pristine (100) surface of TiN, reaction [C4H9S]* + AlHMe2 → Me* + [C4H9S]AlHMe (AlHMe2 = hydridodimethylaluminium) at a full inhibitor layer of butanethiol (bound by BuSH → C4H9S* + ½ H2; 5.6 per nm²), supercell area 1.78 nm², p_gas = 10 Pa
functional: transition-state theory on optB88-vdW//r2SCAN+rVV10
remark: not checked against measurements; from a constrained structure, not a true saddle; in the adsorbed product the ligand only bridges to the surface; other bonds change too; the reference layer relaxed to a lower form; the top may be a constrained point on the way into the layer; with estimated vibrations
log10 of the reverse rate constant in s⁻¹ (250 °C): 8.7

monoclinic HfO2(-111) chlorinated to 2.3 Cl/nm² at terminal sites and 6.9 Cl/nm² at bridging sites, bis(ethylbenzene)molybdenum adsorbed, supercell area of 1.31 nm²
functional: r2SCAN+rVV10
remark: an electron probably moves on adsorption; includes the strain of a crowded layer
change in the cell's dipole moment on adsorption (positive if its positive end points outward): 0.91 e Å
zero-point correction to the adsorption energy: 0.04 eV
harmonic entropy of adsorption (250 °C, 1 bar): -194 J/(mol K)

pristine Cu(111), reaction C8H18O3P* + H2 → OctPO3H2 + H* at a full inhibitor layer of octylphosphonic acid (bound by OctPO3H2 → PC8H18O3* + ½ H2; 5.4 per nm²), supercell area of 1.48 nm²
functional: RPBE//r2SCAN+rVV10
remark: r2SCAN+rVV10 missed its lab check on layers' densities and losses; other bonds change too
reaction energy (from the separated reactants to the separated products): -3.48 eV
desorption energy of the gaseous product: -3.97 eV

amorphous Si3N4 film surface with NH2 and NH site densities of 4.3 and 4.3 nm⁻², respectively, reaction Ru(tmm)(CO)3 → Ru(tmm)(CO)2* + CO (Ru(tmm)(CO)3 = tricarbonyl(trimethylenemethane)ruthenium) at a full inhibitor layer of pinacolborane (bound by HBpin + H* → BC6H12O2* + H2; 1.7 per nm²), less one molecule per cell,, supercell area 1.16 nm², p_gas = 10 Pa
functional: transition-state theory on optB88-vdW//r2SCAN+rVV10
remark: not checked against measurements; its edge-sharing tetrahedra may be unusually reactive; one patch of a glass that a learned potential made; the slab has a lower form; with estimated vibrations
Arrhenius activation energy of desorption of the gaseous product (250 °C): 0.33 eV
log10 of the rate constant of desorption of the gaseous product in s⁻¹ (250 °C): 11.0

methyl-terminated amorphous SiO2 with residual OH (2.8 Si-CH3 and 1.4 OH per nm²), a model of SiOCH, inhibitor layer of phenylphosphonic acid (bound by PhPO3H2 + OH* → PC6H6O3* + H2O), supercell area of 1.45 nm²
functional: ωB97M-V//r2SCAN+rVV10
remark: r2SCAN+rVV10 missed its lab check on layers' densities and losses; another form might fill its gaps; one patch of a glass that a learned potential made; the slab may have a lower form
saturation coverage (until sites run out or further molecules gain over 0.5 eV less than the first): 0.7 molecules per nm²

pristine W(110), reaction HfCl4 → HfCl3* + Cl* at a full inhibitor layer of pinacolborane (bound by HBpin → BC6H12O2* + ½ H2; 2.7 per nm²), supercell area of 1.48 nm²
functional: rev-vdW-DF2//r2SCAN+rVV10
remark: not checked against measurements; from a constrained structure, not a true saddle; the inhibitors move aside, over an unknown barrier; the top may be a constrained point on the way into the layer
transition-state energy (relative to the separated reactants): 0.68 eV
shift of the transition-state energy by the inhibitor (inhibited less uninhibited surface, each at its best site): 3.30 eV

bare Ru(0001), reaction Hf(NMe2)4 → Hf(NMe2)3* + NMe2* (Hf(NMe2)4 = tetrakis(dimethylamido)hafnium) at a full inhibitor layer of diethyl disulfide (bound by Et2S2 → 2 C2H5S*; 2.5 per nm²), less one molecule per cell,, 1.57 nm² cell
functional: rev-vdW-DF2//r2SCAN+rVV10
remark: not checked against measurements
transition-state energy (relative to the separated reactants): -0.29 eV
activation barrier (from the adsorbed state): 0.57 eV
shift of the transition-state energy by the inhibitor (inhibited less uninhibited surface, each at its best site): 2.27 eV
reaction energy (from the separated reactants to the adsorbed products): -0.71 eV

bare Mo(110), reaction MoCl5 → MoCl4* + Cl* at a full inhibitor layer of (dimethylamino)dimethyl(octyl)silane (bound by SiMe2(nOct)(NMe2) → SiC12H28N* + ½ H2; 2.6 per nm²), 1.54 nm² cell
functional: r2SCAN+rVV10
remark: not checked against measurements; from a constrained structure, not a true saddle; the adsorbed precursor is ionized, so this holds only at about one per cell
activation barrier (from the adsorbed state): 1.25 eV